Calculations on Be on Si's site next to interstitial O in 4H-SiC (P63mc) (4H polytype, charge -1, spin 1/2, on the quasi-cubic site of Si, about Cs symmetry, nucleus: Si with 4 C at 1.81 to 1.88 Å, 1.81 Å from the atom with the most spin, mean of 2 alike) with DD-PBE0 on HSE06 geometries (remark: the isotropic part lacks core polarization) yield a Fermi-contact hyperfine coupling a for silicon-29 of 32.2 MHz and an anisotropic ²⁹Si hyperfine constant b (A∥ = a + 2b) of 0.95 MHz.
With DFT-HSE06, we obtain for Si-site Mn in sinoite (Si2N2O) (charge 0, spin 3/2, about C1 symmetry, nucleus: Si with 1 O at 1.62 Å and 3 N at 1.72 to 1.73 Å, 2.97 Å from the atom with the most spin) (remark: the isotropic part lacks core polarization) a Fermi-contact hyperfine coupling a for silicon-29 of -7.08 MHz and an anisotropic ²⁹Si hyperfine constant b (A∥ = a + 2b) of -0.87 MHz.
With PBEsol on HSE06 geometries, we obtain for an Ag interstitial in β-Si3N4 (P63/m) (charge -2, spin 1/2, about Cs symmetry, nucleus: Si with 4 N at 1.67 to 1.74 Å, 5.55 Å from the atom with the most spin) (remark: this charge is never the stable one; the isotropic part lacks core polarization) a Fermi-contact hyperfine coupling a for silicon-29 of -16.2 MHz and an anisotropic ²⁹Si hyperfine constant b (A∥ = a + 2b) of -0.92 MHz.
With DFT-HSE06, we obtain for Si-site Ni in zinc-blende Si0.5Ge0.5 (an ordered alloy, charge -1, spin 1/2, about Cs symmetry, nucleus: Si with 4 Ge at 2.40 to 2.43 Å, 3.71 Å from the atom with the most spin, mean of 2 alike) (remark: not the lowest state that a search found; not HSE06's ground state; the isotropic part lacks core polarization) a Fermi-contact hyperfine coupling a for silicon-29 of -17.7 MHz and an anisotropic ²⁹Si hyperfine constant b (A∥ = a + 2b) of -1.29 MHz.
With r2SCAN on HSE06 geometries, we obtain for a complex of a Co interstitial and a substitutional Ga atom in Si-I (charge 0, spin 1, about C3v symmetry, nucleus: Si with 3 Si at 2.35 to 2.36 Å, 1 Ga at 2.45 Å and 1 Co at 2.72 Å, 2.72 Å from the atom with the most spin, mean of 3 alike) (remark: the isotropic part lacks core polarization) a Fermi-contact hyperfine coupling a for silicon-29 of -16.5 MHz and an anisotropic ²⁹Si hyperfine constant b (A∥ = a + 2b) of -1.41 MHz.
Calculations on Si on Hf's site next to Si on Hf's site in HfSiO4 (I41/amd) (charge +2, spin 1, about C1 symmetry, nucleus: Si with 4 O at 1.60 to 1.70 Å, 1.7 Å from the atom with the most spin) with DFT-HSE06 (remark: the isotropic part lacks core polarization) yield a Fermi-contact hyperfine coupling a for silicon-29 of 16.5 MHz and an anisotropic ²⁹Si hyperfine constant b (A∥ = a + 2b) of -0.47 MHz.
Calculations on a complex of a vacancy on the Si sublattice and O-site S in quartz (SiO2) (P3221) (charge -1, spin 1/2, about C1 symmetry, nucleus: Si with 4 O at 1.62 to 1.83 Å and 1 S at 2.26 Å, 2.26 Å from the atom with the most spin) with DFT-HSE06 (remark: this charge is never the stable one; the isotropic part lacks core polarization) yield a Fermi-contact hyperfine coupling a for silicon-29 of 17.2 MHz and an anisotropic ²⁹Si hyperfine constant b (A∥ = a + 2b) of -1.09 MHz.
Calculations on a complex of a H interstitial and La-site Si in A-La2O3 (charge +1, spin 1/2, about C1 symmetry, nucleus: Si with 4 O at 1.64 to 1.67 Å, part of the defect, 4.07 Å from the atom with the most spin) with DD-PBE0 on HSE06 geometries (remark: this charge is never the stable one; probably depends on the cell's size; the isotropic part lacks core polarization) yield a Fermi-contact hyperfine coupling a for silicon-29 of -13.4 MHz and an anisotropic ²⁹Si hyperfine constant b (A∥ = a + 2b) of -0.28 MHz.